Calculated properties

Compound  Space group  Case  Theory  Median mean free path of heat carriers [nm]  Median group velocity vg of the heat carriers [km/s]  Median τ of heat-carrying phonons [ps]
SrGeWO6  P312  at 300 K  DFT (r2SCAN)  19  2.6  7.5
SrMg₂CrN₄  Pmn2₁  for T = 300 K  DFT (r2SCAN)  65  3.3  18
GaGeO₃  P3̄1m  for T = 300 K  DFT (r2SCAN)  190  3.9  41
PdZrF₆  R3̄  for T = 300 K  DFT (r2SCAN)  12  2.4  4.9